r²SCAN+SOC predicts that the (100) W$_{7}$Ag surface in Cmmm (film thickness 7.9 Å) has a calculated E$_{gap}$ of 0.00 eV.
sX-LDA gives the (010) surface of Si3Ge2Sn in Cm (4.0 Å film, hydrogen-capped) a calculated E$_{gap}$ of 2.26 eV.
r²SCAN+D3(BJ)+SOC predicts that Cu$_{2}$HgSiSSe$_{3}$ in Cm has a calculated E$_{gap}$ of 0.37 eV.
r²SCAN+SOC predicts that the (001) PtCu$_{2}$ surface in I4$_{1}$/amd (film thickness 22.3 Å) has a calculated E$_{gap}$ of 0.00 eV.